Simulation summary

Sr3Ca3CoCu2Al3 (Cm); DFT-HSE06; density of electronic states g(E) within roughly 0.4 eV on either side of the Fermi level: 0.698 states/eV per atom; mixing enthalpy with respect to R3m SrCaCuAl and R3m SrCaCoAl: 1.136 meV per atom
FeIr3 (P6_3/mmc); SCAN (remark: not the ground state); density of electronic states g(E) within roughly 0.4 eV on either side of the Fermi level: 0.894 states/eV per atom; DOS spin polarization near EF: 42.89 %; largest on-site spin moment: 3.143 μB
PdCd2Ga (Fmmm), lattice parameters set to PdAu2Ga values; DFT (LDA); density of electronic states g(E) within roughly 0.4 eV on either side of the Fermi level: 0.333 states/eV per atom
CoNiTe4 (P2_1/c); DFT-r2SCAN; density of electronic states g(E) within roughly 0.4 eV on either side of the Fermi level: 0.625 states/eV per atom; mixing enthalpy with respect to Pa-3 NiTe2 and Pa-3 CoTe2: -3.822 meV per atom
Ti3Nb3C4Si2 (P3m1); DFT-PBEsol; density of electronic states g(E) within roughly 0.4 eV on either side of the Fermi level: 0.365 states/eV per atom; shear modulus (VRH average): 139.3 GPa; E_Hill: 344.1 GPa; elastic modulus C11: 378.6 GPa; elastic modulus C12: 111.7 GPa; elastic modulus C13: 156.1 GPa
PtPd3Mn4 (I4/mmm); DFT (LDA); density of electronic states g(E) within roughly 0.4 eV on either side of the Fermi level: 0.532 states/eV per atom; largest on-site spin moment: 3.624 μB
Y6BiO12 (R-3), uniaxially strained by -2.4% along [0001], zero transverse strain; HISS; density of electronic states g(E) within roughly 0.4 eV on either side of the Fermi level: 0.419 states/eV per atom; energy relative to the unstrained structure: 7.229 meV per atom; uniaxial stress (+ tensile, − compressive): -7.239 GPa
ordered Ta2Si0.75Ge0.25 (P422); DFT (LDA); density of electronic states g(E) within roughly 0.4 eV on either side of the Fermi level: 0.601 states/eV per atom
VSSe (P3m1), on the lattice of HfSSe; HSE06+D3(BJ); density of electronic states g(E) within roughly 0.4 eV on either side of the Fermi level: 0.274 states/eV per atom; DOS spin polarization near EF: 53.26 %; largest on-site spin moment: 1.508 μB
NbW3 (Pm-3n); HISS; density of electronic states g(E) within roughly 0.4 eV on either side of the Fermi level: 0.550 states/eV per atom; highest Γ-point phonon frequency of the simulation cell: 267.5 cm^-1; mixing energy relative to W and Nb in the Pm-3n structure: 85.91 meV per atom
Ir2CuMg (Cmm2); DFT-r2SCAN; density of electronic states g(E) within roughly 0.4 eV on either side of the Fermi level: 0.703 states/eV per atom; highest Γ-point phonon frequency of the simulation cell: 342.8 cm^-1
HfTa3Cr8 (P-4m2); DFT (LDA); density of electronic states g(E) within roughly 0.4 eV on either side of the Fermi level: 0.945 states/eV per atom
MgScWO4 (Imma); DFT-HSE06; density of electronic states g(E) within roughly 0.4 eV on either side of the Fermi level: 0.206 states/eV per atom
body-centered cubic V; HSE12s+SOC; density of electronic states g(E) within roughly 0.4 eV on either side of the Fermi level: 1.402 states/eV per atom
MgCuAl (Imma); HISS; density of electronic states g(E) within roughly 0.4 eV on either side of the Fermi level: 0.202 states/eV per atom
Hf2WAu (Cmmm); HISS; density of electronic states g(E) within roughly 0.4 eV on either side of the Fermi level: 0.589 states/eV per atom